First-principles data

Compound & Space group & System & Theory & Remark & Result \\
\hline
CaPt$_{2}$Al$_{9}$ & #191 & +1% isotropic strain within the (0001) plane & GGA-PBEsol & doubtful & density of states within about 0.4 eV of the Fermi level 0.342 states/eV per atom \\
Sn$_{3}$Si$_{4}$C$_{3}$Ge$_{4}$ & #160 & - & r2SCAN+rVV10 & - & density of states within about 0.4 eV of the Fermi level 0.251 states/eV per atom \\
NbPt$_{3}$S$_{6}$Se$_{2}$ & #10 & under an applied pressure of 2 GPa & GGA-PBE & doubtful & density of states within about 0.4 eV of the Fermi level 0.362 states/eV per atom \\
TaMo$_{3}$S$_{5}$Te$_{3}$ & #6 & -1.2% isotropic strain within the (001) plane & PBE+D3(BJ) & - & density of states within about 0.4 eV of the Fermi level 0.287 states/eV per atom; energy relative to the unstrained cell 3.982 meV/atom; mean in-plane stress, positive in tension -2.610 GPa \\
W$_{3}$SnSSe$_{7}$ & #156 & - & LDA & - & density of states within about 0.4 eV of the Fermi level 0.174 states/eV per atom \\
AuCu9Ga2 & P3m1 & - & AM05 & doubtful & density of states within about 0.4 eV of the Fermi level 0.318 states/eV per atom \\
Ga$_{3}$B$_{3}$N$_{4}$Sb$_{2}$ & #156 & - & PBE+rVV10L & - & density of states within about 0.4 eV of the Fermi level 0.194 states/eV per atom \\
CuMnSb & #119 & - & rev-vdW-DF2 & doubtful: the average over energy may be far from the value at the Fermi level itself, and can even change the other way & density of states within about 0.4 eV of the Fermi level 0.423 states/eV per atom \\
Ga$_{6}$P$_{2}$As$_{3}$Sb & #156 & at the lattice parameters of In$_{6}$P$_{2}$As$_{3}$Sb & GGA-PBEsol & - & density of states within about 0.4 eV of the Fermi level 0.408 states/eV per atom \\
Au$_{4}$In$_{7}$Sb & #38 & under an applied pressure of 4 GPa & GGA-PBEsol & - & density of states within about 0.4 eV of the Fermi level 0.311 states/eV per atom \\
In$_{2}$AlP$_{3}$ & #164 & ordered P3m1 structure with 17% unlike-atom pairs & LDA & - & density of states within about 0.4 eV of the Fermi level 0.413 states/eV per atom \\
Ti$_{3}$MoAl$_{8}$ & #38 & under uniaxial strain of +1.5% in the [100] direction & TPSS & - & density of states within about 0.4 eV of the Fermi level 0.554 states/eV per atom \\
Ta4NbVN6 & P-6 & at 2.5 GPa & r²SCAN & - & density of states within about 0.4 eV of the Fermi level 0.163 states/eV per atom \\
HfZrFe$_{2}$Al$_{2}$ & #189 & - & GGA-PBE & - & density of states within about 0.4 eV of the Fermi level 0.839 states/eV per atom; largest spin moment on one atom 0.689 μB \\
AlVAs2I2 & Amm2 & -3% uniaxial strain along [100] & LDA & - & density of states within about 0.4 eV of the Fermi level 0.595 states/eV per atom; largest spin moment on one atom 2.328 μB \\
ZnBi & Pbca & +1.5% biaxial strain in the (001) plane & r²SCAN & - & density of states within about 0.4 eV of the Fermi level 0.099 states/eV per atom \\
TaMo$_{3}$S$_{6}$Se$_{2}$ & #6 & -1% isotropic strain within the (001) plane & GFN1-xTB (tight binding) & - & density of states within about 0.4 eV of the Fermi level 0.344 states/eV per atom \\
NbRu3O8 & Cmmm & - & SCAN & - & density of states within about 0.4 eV of the Fermi level 0.513 states/eV per atom \\
InGaTeSe & #10 & under an applied pressure of 2 GPa & GGA-PBE & - & density of states within about 0.4 eV of the Fermi level 0.383 states/eV per atom \\
TiVGa5 & Pmc21 & +1% biaxial strain in the (010) plane & GGA-PBE & - & density of states within about 0.4 eV of the Fermi level 0.523 states/eV per atom; energy relative to the unstrained cell 2.205 meV/atom; mean in-plane stress, positive in tension 2.248 GPa \\
VO$_{2}$ & #139 & FM state & GGA-PBE & - & density of states within about 0.4 eV of the Fermi level 0.402 states/eV per atom; spin polarisation near the Fermi level 75.58 %; largest spin moment on one atom 0.932 μB \\
Ag$_{2}$Tl$_{2}$AsCl & #31 & under uniaxial strain of -2% in the [001] direction & GGA-PBE & - & density of states within about 0.4 eV of the Fermi level 0.137 states/eV per atom; energy relative to the unstrained cell 0.557 meV/atom; uniaxial stress, positive in tension -0.434 GPa \\
ZrTaWC3 & P3m1 & - & GGA-PBEsol & - & density of states within about 0.4 eV of the Fermi level 0.327 states/eV per atom \\
SbVS$_{4}$ & #187 & collinear AFM, moments changing sign from one (0001) plane to the next & LDA & - & density of states within about 0.4 eV of the Fermi level 0.603 states/eV per atom; largest spin moment on one atom 0.391 μB \\
Mn$_{5}$C$_{2}$ & #15 & +1.5% isotropic strain within the (001) plane & GGA-PBE & - & density of states within about 0.4 eV of the Fermi level 1.139 states/eV per atom \\
Hf4AlGa & P4/mcc & - & LDA (VWN) & - & density of states within about 0.4 eV of the Fermi level 0.994 states/eV per atom \\
Al$_{3}$In$_{3}$N$_{4}$P$_{2}$ & #38 & - & r2SCAN+D3(BJ) & doubtful: the average over energy may be far from the value at the Fermi level itself, and can even change the other way & density of states within about 0.4 eV of the Fermi level 0.147 states/eV per atom \\
Ni$_{2}$CuSn & #156 & -3% isotropic strain within the (0001) plane & GGA-PBE & - & density of states within about 0.4 eV of the Fermi level 0.573 states/eV per atom; energy relative to the unstrained cell 23.23 meV/atom; mean in-plane stress, positive in tension -9.376 GPa \\
Sn4Pb4C5Ge3 & P3m1 & - & rev-vdW-DF2 & - & density of states within about 0.4 eV of the Fermi level 0.310 states/eV per atom \\
Mn3NiN & P-4m2 & - & GGA-PBEsol & - & density of states within about 0.4 eV of the Fermi level 0.848 states/eV per atom; largest spin moment on one atom 2.804 μB \\
As$_{8}$Te$_{9}$ & #166 & -1.5% isotropic strain within the (0001) plane & PBE+D3(BJ) & - & density of states within about 0.4 eV of the Fermi level 0.190 states/eV per atom; energy relative to the unstrained cell 3.559 meV/atom; mean in-plane stress, positive in tension -1.416 GPa \\
LaRu$_{2}$Zn & #194 & - & WC & - & density of states within about 0.4 eV of the Fermi level 1.076 states/eV per atom \\